Calculated properties

## Hg4Mg3Se2Te5 (R3m)
r2SCAN results
volume: 32.8 Å³/atom

## CuCl2 (copper(II) chloride), two-dimensional crystal, uniaxial strain of +2.4% in the sheet plane, transverse to the shortest primitive vector, no Poisson relaxation
HSE03 results
remark: doubtful: this k-mesh is coarse for a metal
ionization energy: 7.78 eV

## HfAuAg4 (F-43m)
r2SCAN results
DOS within ~0.2 eV of E_F: 0.496 states/eV per atom

## FePt3Zn2 (P4/mmm)
PBEsol results
remark: doubtful: the cell is unstable against strain in DFT
elastic stiffness constant C11: 177.6 GPa
elastic stiffness constant C12: 244.6 GPa
elastic stiffness constant C13: 170.1 GPa
elastic stiffness constant C33: 319.7 GPa
elastic stiffness constant C44: 86.98 GPa